First-principles data

Zr4C2Te (space group No. 166) / DFT (r2SCAN) / band center ε_5p − EF of occupied Te states -4.11 eV